Calculated properties

Compound	Symmetry	Case	Method	Remark	Result
amorphous SiO2 with a surface OH concentration of 4.1 per nm²	-	reaction O-H* + Si(nPr)Cl3 → O-SiCl3* + C3H8 (first ligand exchange), surface cell area 1.45 nm²	rev-vdW-DF2//r2SCAN+rVV10	not checked against measurements; one patch of a glass that a learned potential made	adsorption energy before reaction (negative if bound) -0.74 eV; reaction energy (from the separated reactants to the separated products) -1.30 eV; reaction energy (from the separated reactants to the adsorbed products, before desorption) -1.58 eV; desorption energy of the gaseous product 0.28 eV
amorphous InGaZnO4 with 6.9 OH per nm²	-	surface Zn atom (bonded to 3 O, and to Cl of the adsorbate; 3.3 Å below the adsorbate-free surface's top heavy atom) beside reacted GaCl3 (split into Cl2Ga (on O) and Cl (on Zn)), coverage 0.86 per nm²	HSE06 ΔSCF on r2SCAN+rVV10 geometries	its lab check passed, but had no case like this; one small patch, and a learned potential made the glass; the surface is metastable, as it has a lower form; other products may be lower	core-level Zn 2p3/2 binding-energy shift (relative to the substrate's own line) 0.27 eV
Cl2 adsorbate on a hydroxylated monoclinic ZrO2(-111) surface with a bridging OH coverage of 4.5 per nm²	-	undissociated, 0.75 molecules/nm²	r2SCAN+rVV10	not checked against measurements; at best metastable, as a reacted form is lower in r2SCAN+rVV10; a bond of the surface opens	adsorption energy (negative if bound) -0.93 eV
gas-phase reaction GeBr4 + H2S → GeBr3(SH) + HBr	-	-	PBE0-D3(BJ)	not checked against measurements	reaction enthalpy at 298 K 22.0 kJ/mol; reaction entropy at 298 K and 1 bar 18 J/(mol K)
hydrogenated amorphous silicon carbide (SiC:H) with 42% H (modelled as Si40C44H60)	-	reaction Si-CH3 + H2O → Si-OH + CH4 of one molecule with one Si-CH3 bond, at one 1.89 Å bond picked for a low product, with the attacked Si bonded to 3 C and 1 Si, and the leaving C to 3 H and 1 Si at angles of 107°, 107° and 119° to the bond	PBE0-D3(BJ) on r2SCAN+rVV10 geometries	the same calculation in r2SCAN+rVV10 missed its lab check on reaction energies; the glass is a bond-switching model	reaction energy (from the free gas and the empty glass, with the by-product removed to the gas, negative if favourable) -1.16 eV
bare Cu(111)	-	inhibitor layer of trimethoxy(propyl)silane (bound by Si(nPr)(OMe)3 → SiC6H15O3* + ½ H2), 1.48 nm² cell	rev-vdW-DF2//r2SCAN+rVV10	r2SCAN+rVV10 missed its lab check on layers' densities and losses; the full layer is bonded otherwise than a lone molecule; the full layer is unfavourable at 200 °C and 100 Pa; this layer may not form	saturation coverage (until sites run out or further molecules gain over 0.5 eV less than the first) 2.0 molecules per nm²
MoOBr3* dissociation to MoOBr2* and Br* on Mo/Si-terminated t-MoSi2(110)	-	-	r2SCAN+rVV10//rev-vdW-DF2	this method puts whole depositions too far uphill	reaction energy (each species adsorbed separately) 0.07 eV
reaction of adsorbed Ta(NH2)Cl with adsorbed H to form adsorbed Ta(NH2) and HCl on the N-terminated (10-11) surface of ε-TaN	-	-	rev-vdW-DF2	this method missed its lab check; freeing the products takes more than this barrier; only an estimate, as no saddle converged; a reactant or product has no intact minimum	activation barrier from the separately adsorbed reactants 3.05 eV
TiNiGe	Pnma, no. 62	structure optimized with r2SCAN, axes chosen so that c > a > b	r2SCAN + SOC	-	mean Fermi velocity 2.23 ×10⁵ m/s
hydroxylated monoclinic HfO2(-111), with 2.3 terminal OH and 2.3 bridging OH per nm²	-	band of the antisymmetric Mo-O stretch of O bonded to Hf and Mo (mixed with the bend of OH bonded to two Hf; 3 modes per cell) at the reacting site after the step O-H* + MoO2Cl2 → O-MoO2Cl* + HCl, 1.3 nm² cell	GGA-PBEsol	the product may have lower forms	mean length of the stretching bonds 1.777 Å
aqueous cleavage of the Si-O bond of SiH(OSiH3)2-OSiH3 (a cluster model of hydrogen silsesquioxane) by water (helped by H3PO4)	-	3 additional explicit H₂O, etchant at 1 mol L⁻¹, associative reaction path	PBE0-D3(BJ)/SMD//B3LYP-D4	this method missed its lab check	Gibbs energy of the reactant complex relative to the separated reactants (25 °C) 25.9 kJ/mol; Gibbs energy of the first transition state relative to the separated reactants (Si-O forms, 25 °C) 73.0 kJ/mol; Gibbs energy of the intermediate relative to the separated reactants (adduct, 25 °C) 69.5 kJ/mol; Gibbs energy of the second transition state relative to the separated reactants (Si-O breaks and 2 H transfers, 25 °C) 74.4 kJ/mol; Gibbs energy of the product complex relative to the separated reactants (25 °C) 26.8 kJ/mol
otherwise hydrogen-covered germanium (001)-(2×1) surface	-	reaction SiCl4(g) → SiCl3* + Cl* (dissociative adsorption) at the two atoms of one dimer (bare Ge and bare Ge), surface cell area 2.56 nm²	HSE06-D3(BJ)//r2SCAN+rVV10	r2SCAN+rVV10 missed its lab check on barriers	activation barrier (from the adsorbed state) 0.50 eV; transition-state energy (relative to the separated reactants) -0.11 eV; reverse barrier 1.93 eV; overall barrier (largest rise from any state to a later one) 0.50 eV
clean Cu(111) compared with amorphous SiO2 with an OH density of 4.1 nm⁻²	-	initial uptake of tetrakis(ethylmethylamido)hafnium after the inhibitor pyridine (100 Pa; a layer with a one-molecule gap in each cell wherever it stays), precursor partial pressure 10 Pa	transition-state theory on optB88-vdW//r2SCAN+rVV10 (no better than guessing on published processes)	r2SCAN+rVV10 missed its lab check on sticking probabilities; first steps on ideal surfaces, not a film's selectivity; one patch of a glass that a learned potential made; the slab has a lower form; this approach missed its lab check on selectivity; uptake on Cu(111) is rough; uptake on SiO2 may be too high	log10 of the uptake rate on Cu(111) over that on SiO2 (150 °C) 0.0; log10 of the uptake rate on Cu(111) over that on SiO2 (250 °C) 0.0; log10 of the uptake rate on Cu(111) over that on SiO2 (350 °C) -0.3
oxygen vacancy in amorphous indium–gallium–zinc oxide (In:Ga:Zn atomic ratio 4:1:1)	-	sample #6 (174 atoms), Fermi level at the CBM, relative to ½O2	DD-PBE0	a learned potential made the glass; not checked against measurements	formation energy at the most stable site (charge +2) 2.26 eV; formation energy at the most stable site (charge 0) 2.19 eV
CH3CHC on Si-terminated NiSi2(111)	-	-	r2SCAN+rVV10//rev-vdW-DF2	the same calculation in rev-vdW-DF2 missed its lab check	formation energy (against CH4(g) and H2(g)) 3.70 eV
cubic BAs	F-43m	-	HSE06 (partly with r2SCAN force constants) + Boltzmann transport (3- and 4-phonon and isotope scattering)	only informally compared with measurements	lattice thermal conductivity at 300 K (free paths limited by boundaries to 20 nm) 25.3 W/(m K); lattice thermal conductivity at 300 K (free paths limited by boundaries to 100 nm) 114 W/(m K); lattice thermal conductivity at 300 K (free paths limited by boundaries to 1000 nm) 656 W/(m K)
the gas-phase dissociative electron attachment e⁻ + n-C4F9 → n-C3F7 + CF2⁻	-	parent molecule: nonafluorobutyl radical	r2SCAN-D4//ωB97X-D3(BJ)	not checked against measurements	thermochemical threshold energy at 0 K 1.93 eV
SiClI on Si-terminated CoSi2(111)	-	-	rev-vdW-DF2	-	shortest bond from adsorbate Si to surface Co 2.22 Å; shortest bond from adsorbate Si to surface Si 2.38 Å; Cl-Si bond length within the adsorbate 2.09 Å; Si-I bond length within the adsorbate 2.49 Å
Mo(100) surface carrying 30.3 adsorbed fluorine atoms per nm², with no termination before adsorption	-	surface unit cell of 0.79 nm²	r2SCAN+rVV10	a rebuilt layer, which a real surface needn't reach; its electronic state is in doubt; r2SCAN+rVV10's magnetism here may be an artefact	mean Bader charge before the modification (lifted surface Mo bonded to 6 F of the added atoms) -0.10 e; mean Bader charge after the modification (lifted surface Mo bonded to 6 F of the added atoms) 2.58 e
vacant N site near the interface of Si3N4 on both polar faces of GaN	-	1.8 Å into the amorphous Si3N4 from interface 2, the N face, (000-1), of GaN against Si3N4, total charge +2, reaction: H in the N vacancy → the vacancy + H on a nearby anion	r²SCAN	one path at one site in one model; not checked against measurements	forward barrier 3.05 eV; reverse barrier 1.20 eV; reaction energy (final less initial state) 1.85 eV
the gas-phase dissociative electron attachment e⁻ + RuH2(PF3)4 → RuH(PF3)4⁻ + H	-	-	PBE0-D3(BJ)//ωB97X-D3(BJ)	not checked against measurements	thermochemical threshold energy at 0 K -0.31 eV
gas-phase dissociation Ti(OMe)2 → Ti(OMe) + OCH3	-	-	PBE0-D3(BJ)//ωB97X-D3(BJ)	not checked against measurements; a ground state's spin is unsure	bond dissociation energy at 0 K 4.77 eV
In-Ga-Zn oxide (amorphous, 2:1:2 metal atomic ratio)	-	O atom (neighbours Ga at 1.78 Å (which has 4 O), Ga at 1.85 Å (4 O), In at 2.16 Å (6 O); 2.92 Å from the defect) at an O vacancy (charge +2; the missing O was bonded to 1 In and 2 Ga; nearest metals Ga at 2.6 Å, In at 2.7 Å, Ga at 2.8 Å, Zn at 3.3 Å and Ga at 3.3 Å)	r2SCAN with a full core hole	such values missed their lab check; a learned potential made the glass	shift of the onset of the O K-edge absorption (relative to the same atom without the defect) -0.45 eV; shift of the centroid of the O K-edge absorption (relative to the same atom without the defect) -0.16 eV
gas-phase reaction Ir(Me-amd)(chd) + NH3 → Ir(NH2)(chd) + HMe-amd	-	Me-amd: N,N'-dimethylacetamidinato, chd: 1,3-cyclohexadiene	ωB97M-V//PBE0-D3(BJ)	not checked against measurements	reaction enthalpy at 298 K 86.2 kJ/mol; Gibbs energy of reaction at 298 K and 1 bar 76 kJ/mol; Gibbs energy of reaction at 500 K and 1 bar 66 kJ/mol; Gibbs energy of reaction at 700 K and 1 bar 56 kJ/mol